At the r²SCAN level, TlSnAs (space group P3m1) shows a net magnetization of 0.00 μ_B/atom. At the r²SCAN with spin-orbit coupling level, TlBiTe2 (space group R-3m, #166) shows an E_inv (r2SCAN, negative for inverted bands) of -0.24 eV.